DFT results

## melt-quenched amorphous ZnO-SnO₂-In₂O₃ (molar ratio 46.9:41.3:11.7)
r2SCAN+rVV10 results
remark: a learned potential made the glass; this method failed its lab check; its conductivities tend to be low
κAF(100 K): 0.454 W/m·K
κAF(150 K): 0.595 W/m·K
κAF(200 K): 0.691 W/m·K
κAF(250 K): 0.756 W/m·K
κAF(400 K): 0.855 W/m·K
κAF(500 K): 0.884 W/m·K

## melt-quenched amorphous 57.7PbO·19.4Bi₂O₃·22.9SiO₂
r2SCAN+rVV10 results
remark: a learned potential made the glass; the cells have voids; this method failed its lab check; its conductivities tend to be low
κAF(600 K): 0.371 W/m·K

## melt-quenched amorphous Al₂O₃–SiO₂ (81.8 mol% Al₂O₃, 18.2 mol% SiO₂)
r2SCAN+rVV10 results
remark: a learned potential made the glass
average Al Born effective charge Z*: 2.78 e
average O Born effective charge Z*: -1.82 e
average Si Born effective charge Z*: 3.17 e

## a-Zr₅₀Ti₁₉Si₃₁ (at.%)
r2SCAN results
remark: a learned potential made the glass
harmonic cV at 100 K: 0.215 J/(g K)
harmonic cV at 150 K: 0.287 J/(g K)
harmonic cV at 200 K: 0.325 J/(g K)
harmonic cV at 250 K: 0.347 J/(g K)
harmonic cV at room temperature: 0.360 J/(g K)
harmonic cV at 400 K: 0.374 J/(g K)

## melt-quenched amorphous As₄₀Te₁₇Se₄₃ (at.%)
r2SCAN+rVV10 results
remark: a learned potential made the glass; this method failed its lab check; its conductivities tend to be low
Allen–Feldman (AF) thermal conductivity at room temperature: 0.135 W/m·K
thermal diffusivity κ/(ρc) at room temperature: 0.103 mm²/s

## melt-quenched amorphous SnO₂–SiO₂–ZnO (66 mol% SnO₂, 27 mol% SiO₂, 7 mol% ZnO)
r2SCAN+rVV10 results
remark: a learned potential made the glass
volumetric mass density: 5.271 g/cm^3
elastic modulus (E): 93.945 GPa
cation coordination number (mean): 5.189
avg. bond length: 1.968 Å
formation energy: -2.013 eV per atom

## amorphous C74H26 at 2.023 g/cm³
r2SCAN+rVV10 results
remark: a learned potential made the glass
harmonic cV at 100 K: 0.181 J/(g K)
harmonic cV at 150 K: 0.344 J/(g K)
harmonic cV at 200 K: 0.521 J/(g K)
harmonic cV at 250 K: 0.703 J/(g K)
harmonic cV at room temperature: 0.881 J/(g K)
harmonic cV at 400 K: 1.21 J/(g K)

## amorphous In65Ga20Al15 oxide
r2SCAN+rVV10 results
remark: a learned potential made the glass
volumetric mass density: 6.076 g/cm^3
elastic modulus (E): 110.929 GPa
cation coordination number (mean): 5.230
avg. bond length: 2.063 Å
formation energy: -2.031 eV per atom

## melt-quenched amorphous Ta₂O₅–TiO₂ (83.5 mol% Ta₂O₅, 16.5 mol% TiO₂)
r2SCAN+rVV10 results
remark: a learned potential made the glass
Cahill-Pohl minimum thermal conductivity at room temperature: 0.77 W/m·K
high-temperature k_min from the Cahill model: 0.83 W/m·K
longitudinal sound speed cL: 4.04 km/s
transverse elastic wave velocity: 2.25 km/s

## melt-quenched amorphous ZnO–SnO₂–Ga₂O₃ (53.2 mol% ZnO, 40.4 mol% SnO₂, 6.4 mol% Ga₂O₃)
r2SCAN+rVV10 results
remark: a learned potential made the glass
harmonic cV at 500 K: 0.503 J/(g K)
harmonic cV at 600 K: 0.518 J/(g K)

## melt-quenched amorphous B₂O₃–ZnO–SiO₂ (26.6 mol% B₂O₃, 50.6 mol% ZnO, 22.8 mol% SiO₂)
r2SCAN+rVV10 results
remark: a learned potential made the glass
Cahill-Pohl minimum thermal conductivity at room temperature: 1.1 W/m·K
high-temperature k_min from the Cahill model: 1.2 W/m·K
longitudinal sound speed cL: 5.43 km/s
transverse elastic wave velocity: 2.88 km/s

## melt-quenched amorphous HfO₂–Ta₂O₅–SiO₂ (75.6 mol% HfO₂, 11.1 mol% Ta₂O₅, 13.3 mol% SiO₂)
r2SCAN+rVV10 results
remark: a learned potential made the glass
volumetric mass density: 8.135 g/cm^3
elastic modulus (E): 120.163 GPa
cation coordination number (mean): 5.859
avg. bond length: 2.037 Å
formation energy: -3.467 eV per atom